Simulation summary

[scalar-relativistic r²SCAN] an isolated pair of neutral Li and Ni atoms, lowest electronic state found, spin-unrestricted: net number of unpaired spins (0.7 Å apart) = 1, net number of unpaired spins (0.8 Å apart) = 1, net number of unpaired spins (0.9 Å apart) = 1, net number of unpaired spins (1 Å apart) = 1, net number of unpaired spins (1.1 Å apart) = 1, net number of unpaired spins (1.2 Å apart) = 1
[HSE06 hybrid DFT] beta-Si3N4 (space group P63/m), Mn on Si's site, charge -2, spin 5/2, about Cs symmetry, nucleus: Mn with 4 N at 1.97 to 1.99 Å, part of the defect and with the most spin (remark: transition-metal guests' couplings missed their lab check; the orbital term is left out, and may be large): principal ⁵⁵Mn hyperfine value (smallest in size) = -108 MHz, principal ⁵⁵Mn hyperfine value (middle in size) = -111 MHz, principal ⁵⁵Mn hyperfine value (largest in size) = -113 MHz, core-polarization part of the isotropic ⁵⁵Mn hyperfine coupling = -220 MHz
[r²SCAN+rVV10] clean Si(001)-(2×1), reaction Ga (adatom) + Si (top layer) → Ga (top layer) + Si (adatom) (an adatom's exchange into the top layer), surface cell area 2.36 nm² (remark: not checked against measurements; a bare dimer is flat rather than buckled in some state): activation barrier = 1.35 eV, reverse barrier = 0.78 eV
[transition-state theory on optB88-vdW//r²SCAN+rVV10] clean Mo(110) surface, reaction HCOOH → CHO2* + H* (by C-H scission), 1.12 nm² surface unit cell, gas-phase pressure of 10 Pa (remark: r2SCAN+rVV10 missed its lab check on sticking probabilities): log10 of the net rate per site in s⁻¹, ignoring competing reactions (150 °C) = 4.6, log10 of the net rate per site in s⁻¹, ignoring competing reactions (250 °C) = 4.5, log10 of the net rate per site in s⁻¹, ignoring competing reactions (350 °C) = 4.5, log10 of the net rate per site in s⁻¹, ignoring competing reactions (450 °C) = 4.5
[r²SCAN+rVV10] H-passivated Si0.5Ge0.5(001)-(2×1) strained to the Si lattice constant (−2.0%), reaction Si2H6(g) + H* → SiH3* + SiH4(g) (exchange with a surface group; the molecule's Si atom gives one of its own H atoms to the leaving group, and takes the surface's) at a surface Si atom, surface cell area 2.36 nm² (remark: not checked against measurements; one random arrangement of the alloy): adsorption energy before reaction (negative if bound) = -0.35 eV, reaction energy (from the separated reactants to the separated products) = -0.30 eV, reaction energy (from the separated reactants to the adsorbed products, before desorption) = -0.45 eV, desorption energy of the gaseous product = 0.15 eV
[r²SCAN+rVV10//rev-vdW-DF2] Al(CH3)2ClF on the Al-terminated (100) surface of RuAl (remark: the same calculation in rev-vdW-DF2 missed its lab check): formation energy (against Al(s), CH4(g), HCl(g), HF(g) and H2(g)) = -4.04 eV
[transition-state theory on HSE06-D3(BJ)//r²SCAN+rVV10] a-HfO2 with 6.7 OH/nm², reaction O-H* + Ta(NMe2)5 → O-Ta(NMe2)4* + HNMe2 (first ligand exchange), surface cell area 1.19 nm² (remark: r2SCAN+rVV10 missed its lab check on barriers; a barrierless path may exist; a more strongly bound state lies off this path; one patch of a glass that a learned potential made): log10 of the rate constant of crossing the barrier in s⁻¹ (from the adsorbed state, 100 °C) = 11.4, log10 of the rate constant of crossing the barrier in s⁻¹ (from the adsorbed state, 200 °C) = 11.5, log10 of the rate constant of crossing the barrier in s⁻¹ (from the adsorbed state, 300 °C) = 11.5, log10 of the rate constant of crossing the barrier in s⁻¹ (from the adsorbed state, 400 °C) = 11.5
[CCSD(T)//ωB97X-D3(BJ)] dissociative ionization of gas-phase SbF2 by electron impact to give SbF⁺ + F + 2e⁻ (remark: not checked against measurements): thermochemical threshold energy at 0 K = 13.11 eV
[transition-state theory on ωB97M-V//r²SCAN+rVV10] tetragonal SrTiO3(001) exposing a bare SrO surface plane, etch step *OH + *OH → *O + H2O(g) (H2O forming from OH and a neighbouring OH; once the site has reacted with 2 HF), surface unit cell of 1.21 nm² (remark: not checked against measurements; the initial surface may have a lower form; the products lie above the transition state): log10 of the rate constant of crossing the barrier in s⁻¹ (25 °C) = -0.9, log10 of the rate constant of crossing the barrier in s⁻¹ (250 °C) = 5.7, log10 of the rate constant of crossing the barrier in s⁻¹ (600 °C) = 9.2
[transition-state theory with Eckart tunneling on ωB97M-V//ωB97X-D3(BJ)] the gas-phase reaction MoO2Br2 + Si(NH2)(OSiH3)3 → MoO2(NH2)Br + SiBr(OSiH3)3, second reactant: a molecular model of an amino group on oxide; surface modeled: silicon oxynitride (remark: not checked against measurements; another of the model's groups binds in the highest saddle, which may lie too low): log10 of the rate constant in cm³ molecule⁻¹ s⁻¹ (100 °C, high-pressure limit) = -22.1, log10 of the rate constant in cm³ molecule⁻¹ s⁻¹ (200 °C, high-pressure limit) = -21.3, log10 of the rate constant in cm³ molecule⁻¹ s⁻¹ (300 °C, high-pressure limit) = -20.8, log10 of the rate constant in cm³ molecule⁻¹ s⁻¹ (400 °C, high-pressure limit) = -20.4
[HSE06 on r²SCAN+rVV10 geometries] rock salt-type GaN:Ca,Ta (16.7% Ca, 8.33% Ta, relative to all cations), zero external stress, random alloy modelled by one Ga36Ca8Ta4N48 SQS (remark: this method missed its lab check): calculated band gap (counting any defect levels) = 2.79 eV
[HSE06 hybrid DFT] O vacancy with 2 La substituting for 2 neighboring Hf near the a-HfO2/a-In2O3 interface, in the amorphous HfO2, 1.0 Å away from interface 1 (remark: one site in one model): net spin moment (charge state 0) = 0.00 μB